Calculated properties

crystal & space group & system & theory & remark & result \\
\hline
tetragonal BaTiO3 & P4mm & Mn on Ba's site & DFT-HSE06 & the perfect host is probably unstable at 0 K; this method missed its lab check & highest stable charge 1 e \\
4H-SiC & - & C on the Si site complexed with Si on the C site, 4H polytype, charge +1, spin 1/2, on the hexagonal site of C and the quasi-cubic site of Si, about Cs symmetry, nucleus: Si with 3 C at 1.85 to 1.87 Å and 1 Si at 2.26 Å, 2.26 Å from the atom with the most spin, mean of 2 alike & DD-PBE0 on HSE06 geometries & - & net spin on the atom (in its Voronoi cell) 0.094 electrons \\
IrSi & Pnma & F interstitial defect, stablest site, F sits on Si site and the ousted Si moves off-lattice, F surrounded by 1 Si and 1 Ir atoms, host Si shifted off lattice sites & DFT-r2SCAN & - & Bader charge of F -0.88 e; Bader volume of F 9.1 Å³ \\
TiC & Fm$\bar{3}$m & F hopping between interstitial positions, in its equilibrium configuration F kicks out a host C atom and occupies its site & PBEsol + harmonic transition-state theory on rescaled r2SCAN geometries and vibrations & not checked against measurements; one saddle of the network is mostly a move of host atoms, with an assumed prefactor; a lower path may have been missed; most of the impurity would be trapped at vacancies, so a measured diffusivity would be lower & log10 of the diffusivity in m²/s (100 °C) -64.8; log10 of the diffusivity in m²/s (400 °C) -38.6; log10 of the diffusivity in m²/s (800 °C) -26.4; activation energy of diffusion (Arrhenius slope at 400 °C) 4.36 eV; log10 of the diffusion prefactor D0 in m²/s (400 °C) -5.9 \\
HfF4(-111) & - & reaction Hf* + F* + Al(CH3)3(g) → Hf(CH3)* + AlF(CH3)2(g) at a top Hf atom (originally bonded to 6 F), 1.78 nm² cell & ωB97M-V//r2SCAN+rVV10 & not checked against measurements & reaction energy of the ligand's uptake 0.21 eV \\
Te-I & - & Ar interstitial defect & DFT-HSE06 & - & distance from the Ar atom to its nearest neighbour, Te (charge 0) 3.10 Å \\
fluorinated α-Al2O3(0001), with 10.2 F per nm² & - & top Al atom (originally bonded to 3 F and 3 O) carrying 1 CO, in a rebuilt form of the surface, 1.37 nm² cell & r2SCAN+rVV10 & the surface has many rebuilt forms, and lower ones may exist & outward displacement of the Al atom 0.01 Å \\
Ga$_2$O$_3$ in the amorphous phase & - & O atom (bonded to 3 Ga at 1.86 to 1.96 Å), quenched sample no. 7, free of defects & LAK on r2SCAN geometries & such values missed their lab check; a learned potential made the glass & quadrupole coupling C_Q of ¹⁷O 4.79 MHz \\
amorphous phase of In-Ga-Zn-O with 3:2:1 cation stoichiometry & - & O atom (bonded to 2 In and 1 Ga; 3.23 Å from the defect) at interstitial H (charge +1; as a hydroxyl; nearest metals In at 2.5 Å, Zn at 2.5 Å, Zn at 2.8 Å, In at 2.9 Å and In at 3.0 Å) & HSE06 on r2SCAN geometries & such values missed their lab check; a learned potential made the glass & quadrupole coupling C_Q of ¹⁷O 4.87 MHz \\
elementary step N$_2$O* → NO* + N* on Mo(110) precovered with 2.3 cyclopentadienyl groups per nm² & - & surface cell area 1.75 nm² & r2SCAN+rVV10//rev-vdW-DF2 & the same calculation in rev-vdW-DF2 missed its lab check on clean surfaces' barriers & reverse activation barrier from the separately adsorbed products 2.66 eV; energy of the transition state relative to the gas-phase reactant -3.01 eV \\
clean Co(0001) & - & ordered monolayer of the phosphonic acid C10H6F17O3P (R-PO(OH)2 → RPO3H* + ½ H2, R = 1H,1H,2H,2H-perfluorodecyl), packing density 3.17 molecules/nm², 1 per supercell & optB88-vdW on rev-vdW-DF2 geometries & not checked against measurements; noisy by about 0.05 eV & work function of the uncoated surface 5.24 eV \\
reaction Al(CH3CH(CH2)CH3)3F* + ZrF3* → Al(CH3CH(CH2)CH3)2F* + Zr(CH3CH(CH2)CH3)F3* on Al-terminated D023-ZrAl3(110) & - & - & optB88-vdW//rev-vdW-DF2 & this method puts whole depositions too far uphill & reaction energy (each species adsorbed separately) -0.66 eV \\